Experimentally, GaCrFe2 (Fm-3m) has a saturation moment per atom of 0.65 μB (L2_1).
Task: estimate the DFT-r2SCAN result for full-Heusler GaCrFe2.
Answer: total magnetic moment per atom 0.00 Bohr magnetons per atom

Task: estimate the DFT-r2SCAN result for IrNi15Co4 in P4/mmm.
Answer: total magnetic moment per atom 0.99 Bohr magnetons per atom